First-principles data

Ge5C [P-6m2] / r²SCAN / wavenumber of the lowest-lying optical phonon at the Brillouin zone centre (negative if imaginary) 45.77 cm^-1
MgZnGeS4 [I-4], +2.4% uniaxial strain along [110] / r²SCAN / wavenumber of the lowest-lying optical phonon at the Brillouin zone centre (negative if imaginary) 108.8 cm^-1 / one-third of the trace of the high-frequency dielectric tensor 5.009 / long-wavelength index of refraction (isotropic average) 2.238
Sc2BN3 [C2/m] / PET-OMAD-S (machine-learned potential) / wavenumber of the lowest-lying optical phonon at the Brillouin zone centre (negative if imaginary) -306.3 cm^-1
MgGeN2 [P63/mmc], on the lattice of FeGeN2 / HSE06 / wavenumber of the lowest-lying optical phonon at the Brillouin zone centre (negative if imaginary) -146.7 cm^-1
GaBP2 [P3m1], +3% biaxial strain in the (0001) plane / HSE06 / wavenumber of the lowest-lying optical phonon at the Brillouin zone centre (negative if imaginary) 74.80 cm^-1
ZrNi2Si2 [I4/mmm], -2.25% biaxial strain in the (110) plane / GGA-PBEsol / wavenumber of the lowest-lying optical phonon at the Brillouin zone centre (negative if imaginary) 161.6 cm^-1
ScGeIO6 [P312] / MACE-MPA-0 (machine-learned potential) / wavenumber of the lowest-lying optical phonon at the Brillouin zone centre (negative if imaginary) -120.4 cm^-1
ordered InTe0.5Se0.5 [Cm], +3% uniaxial strain along [010] / r²SCAN+D3(BJ) / wavenumber of the lowest-lying optical phonon at the Brillouin zone centre (negative if imaginary) 57.41 cm^-1
ScAgCd2 [Fm-3m] / SevenNet-l3i5 (machine-learned potential) / wavenumber of the lowest-lying optical phonon at the Brillouin zone centre (negative if imaginary) 88.33 cm^-1
33R-SiC [R3m], +1% biaxial strain in the (11-20) plane / r²SCAN / wavenumber of the lowest-lying optical phonon at the Brillouin zone centre (negative if imaginary) 84.91 cm^-1
H4SnNCl3 [R3], at 4.5 GPa / r²SCAN+D3(BJ) / wavenumber of the lowest-lying optical phonon at the Brillouin zone centre (negative if imaginary) 35.79 cm^-1
PtI2Br2 [P2/m] / HSE06+D3(BJ) / wavenumber of the lowest-lying optical phonon at the Brillouin zone centre (negative if imaginary) 35.72 cm^-1
Hf2Ti2O [P-3m1], on the lattice of Hf2Zr2O / HSE06 / wavenumber of the lowest-lying optical phonon at the Brillouin zone centre (negative if imaginary) 58.02 cm^-1
GaB3As2BiSb [Cm] / GGA-PBEsol / wavenumber of the lowest-lying optical phonon at the Brillouin zone centre (negative if imaginary) 42.73 cm^-1
Cs2RbKF4 [P2/m], on the lattice of Cs2RbTlF4 / r²SCAN / wavenumber of the lowest-lying optical phonon at the Brillouin zone centre (negative if imaginary) 44.20 cm^-1
Cd3Hg5S6Se2 [P3m1] / Stillinger-Weber (force field) / wavenumber of the lowest-lying optical phonon at the Brillouin zone centre (negative if imaginary) 22.19 cm^-1